Computed values

We ran r2SCAN on Li2ZrS3 (C2/m) and found that its first-step mass loss due to S release is 8.0 %.